| Compound | Space group | Case | Theory | Remark | Result |
|---|---|---|---|---|---|
| gold aluminum gallium sulfide Au2AlGaS4 | #23 | - | BEEF-vdW | doubtful: it relaxed to a cell whose proportions differ from the given one's by over 8% | formation energy -0.65 eV/atom |
| intermetallic NiCuAl4 | #12 | - | MACE-MPA-0 (machine-learned potential) | - | volume 13.9 Å³/atom |
| SnSi4O9 | #5 | under 3 GPa pressure | MGGAC | doubtful | hole mass (harmonic mean over directions) 2.472 m_e |
| Pb4SSe3 | #123 | - | WC | doubtful: the gap is so narrow that the bands may be crossed or inverted | calculated band gap 0.11 eV |
| intermetallic Ti2MnIn | #123 | under 4 GPa pressure | GGA-PBEsol | - | calculated band gap 0.00 eV |
| LiNiO6I | #149 | - | PBEsol+DMFT | - | largest lasting moment of a d shell in the paramagnet 0.000 μB; largest instantaneous moment of a d shell 1.178 μB |
| Lu2Si2O7 | C2/m | +2.25% shear strain between [001] and [010] | GGA-PBEsol | - | hole mass (harmonic mean over directions) 2.699 m_e; energy relative to the unstrained cell 1.452 meV/atom; shear stress 1.654 GPa |
| potassium thorium sulfide K4ThS4 | #12 | - | GGA-PBEsol | - | bulk modulus 22 GPa |
| intermetallic VFeCoNi | #47 | - | PBEsol+SOC | doubtful | density of states within about 0.2 eV of the Fermi level 0.567 states/eV per atom; largest spin moment on one atom 1.722 μB; largest orbital moment on one atom, in size 0.034 μB |
| Ga2AlN2As | #186 | - | HSE | doubtful: it includes the strain energy of another functional's geometry | formation energy -0.23 eV/atom |
| CdGa4Sb4Se | #160 | biaxially strained by -1.6% in the (0001) plane | GGA-PBEsol | - | volume 27.8 Å³/atom |
| NiSiS2Se | #12 | - | rev-vdW-DF2 | - | mean distance from the Ni site to its 4 nearest neighbours 2.265 Å |
| yttrium hafnium oxide Y2HfO5 | #63 | +2.4% biaxial (001) strain at constant perpendicular cell length | PBE0@PBE | - | calculated smallest direct gap 6.545 eV |
| scandium calcium tantalum oxide ScCa2TaO6 | #225 | in the ScPb2TaO6 lattice | r²SCAN | - | calculated smallest direct gap 3.623 eV |
| intermetallic HfTa3W4 | #123 | - | PET-OMat-S (machine-learned potential) | - | lowest optical phonon at the zone centre (negative if imaginary) 101.2 cm⁻¹ |
| SrCu3Ge4O12 | #204 | in the SrCu3Sn4O12 lattice | vdW-DF2 | - | largest spin moment on one atom 0.537 μB |
| Mg2AsBiO6 | #146 | - | GGA-PBEsol | without LO-TO splitting | highest zone-center phonon 669 cm-1 |
| GeIrF6 | P-3 | - | GGA-PBEsol | - | magnetic moment 0.04 μB/atom |
| intermetallic CrAl | #227 | biaxially strained by +1.5% in the (110) plane | PBEsol+DMFT | - | largest lasting moment of a d shell in the paramagnet 0.174 μB; largest instantaneous moment of a d shell 2.002 μB; mass enhancement of the quasiparticles 1.309 |
| calcium tin chloride CaSnCl4 | #12 | - | TASK | - | electron effective mass 1.04 m_e |
| thallium copper selenide TlCuSe | #129 | - | r2SCAN+rVV10 | - | shear modulus (Hill average) 8.21 GPa; Young's modulus (Hill average) 22.89 GPa; elastic constant C11 57.65 GPa; elastic constant C12 20.95 GPa; elastic constant C13 32.17 GPa; elastic constant C33 39.56 GPa |
| PtNi7 | P-6m2 | +1.2% biaxial strain in the (0001) plane | r²SCAN | - | strain normal to the (0001) plane -0.909 % |
| hafnium niobium platinum sulfide HfNbPtS6 | #156 | - | r2SCAN+rVV10 | - | calculated band gap 0.00 eV |
| rubidium silver carbide RbAgC2 | #131 | - | HSE | - | volume 28.4 Å³/atom |
| Mg5ZnSTe5 | #156 | - | PET-OMAD-S (machine-learned potential) | - | formation energy -0.82 eV/atom |
| MgTl2CdF6 | P4/mmm | at 3 GPa | r²SCAN | - | electron effective mass 0.46 m_e |
| Sc2GeSe4 | #227 | - | GGA-PBEsol | - | electron effective mass 0.56 m_e |
| Ba2Pd2TeSeO12 | #5 | in the Ca2Pd2TeSeO12 lattice | LDA | - | electron effective mass 1.52 m_e |
| LaCdPO | R-3m | - | r²SCAN | - | volume 20.4 Å³/atom |
| C5FeS5 | C2/c | - | HSE | - | calculated band gap 2.77 eV |
| SrMnAs | P4/nmm | at 4.5 GPa | GGA-PBEsol | - | lattice constant a 3.851 Å; lattice constant c 8.147 Å; density 5.979 g/cm³; mean distance to the nearest neighbour 2.595 Å |
| Co2P2O7 | C2/m | spins parallel | LDA | - | magnetic moment 0.55 μB/atom |